Compound & Symmetry & Functional & Remark & Computed smallest direct gap [eV] \\
\hline
SnCd$_{3}$In$_{2}$O$_{8}$ & Cm & DFT (PBEsol) & doubtful: the gap is so narrow that the bands may be crossed or inverted & 0.276 \\